DFT results

HSE gives the (110) tetragonal Y4RuCu3 surface [P4/mmm, tetragonal] (12.0 Å thin film) (remark: doubtful: it includes the strain energy of another functional's geometry) a specific surface energy of 1.3 J m-2.
SevenNet-l3i5 (machine-learned potential) gives the (11-20) hexagonal Hf4AuSnN2 surface [P-6m2, hexagonal] (8.1 Å thin film) a specific surface energy of 1.2 J m-2.